First-principles data

With HSE, we obtain for LuScB2O6 (R-3, No. 148) (remark: doubtful: it includes the strain energy of another functional's geometry) a mixing energy relative to LuBO3 and ScBO3 in the R-3c structure of -2.237 meV per atom.